DFT results

LAK predicts that the niobium silicide Nb<sub>3</sub>Si (No. 82) has a density of states within about 0.4 eV of the Fermi energy of 0.720 states/eV per atom.
r2SCAN meta-GGA gives rock-salt CdTe (No. 225) (remark: doubtful) a density of states within about 0.4 eV of the Fermi energy of 0.283 states/eV per atom.
DFT (PBEsol) predicts that the Au-Pd-Sn compound Au<sub>2</sub>PdSn<sub>3</sub> (No. 164) has a density of states within about 0.4 eV of the Fermi energy of 0.386 states/eV per atom.
r2SCAN meta-GGA gives Co3NiSi4 (P21) (remark: doubtful: the average over energy may be far from the value at the Fermi level itself, and can even change the other way) a density of states within about 0.4 eV of the Fermi energy of 0.355 states/eV per atom.
r2SCAN meta-GGA predicts that Zr3Al3C5 (P63/mmc) (-3% biaxial strain in the (10-10) plane) has a density of states within about 0.4 eV of the Fermi energy of 0.085 states/eV per atom, an E<sub>strain</sub> of 33.38 meV per atom and a mean in-plane stress σ<sub>∥</sub> (positive = tensile) of -15.26 GPa.
optB88-vdW predicts that Ti4S2Se3Te3 (P3m1) has a density of states within about 0.4 eV of the Fermi energy of 0.552 states/eV per atom.
DFT (PBE) gives HfNi6Ge3Si3 (P-6m2) (-2.25% biaxial strain in the (0001) plane) a density of states within about 0.4 eV of the Fermi energy of 0.578 states/eV per atom.
DFT (PBE) predicts that the zinc antimonide ZnSb<sub>2</sub> (No. 205) has a density of states within about 0.4 eV of the Fermi energy of 0.537 states/eV per atom.
optB86b-vdW predicts that the vanadium oxide V<sub>3</sub>O<sub>4</sub> (No. 227) (in the Fe<sub>3</sub>O<sub>4</sub> lattice) has a density of states within about 0.4 eV of the Fermi energy of 0.806 states/eV per atom, a spin polarisation near the Fermi level of 22.98 % and a maximum site-projected spin moment of 1.642 μ_B.
DFT (PBEsol) predicts that the Rb-Fe-Bi compound RbFe<sub>2</sub>Bi<sub>2</sub> (No. 139) (↑↓↑↓ spin stacking of (100) planes) has a density of states within about 0.4 eV of the Fermi energy of 0.896 states/eV per atom, a maximum site-projected spin moment of 2.309 μ_B and a total energy with respect to the ferromagnetically initialised solution of 244.2 meV per Fe atom.
SCAN predicts that ordered Hf<sub>0.25</sub>Zr<sub>0.25</sub>Ti<sub>0.5</sub>Si<sub>2</sub> (No. 38) ((001) in-plane biaxial strain of +2%, no out-of-plane cell relaxation) has a density of states within about 0.4 eV of the Fermi energy of 0.268 states/eV per atom.
r2SCAN+rVV10 gives NbS<sub>4</sub>Te<sub>4</sub>W<sub>3</sub> (No. 6) (under biaxial strain of -2.4% in the (010) plane) a density of states within about 0.4 eV of the Fermi energy of 0.307 states/eV per atom.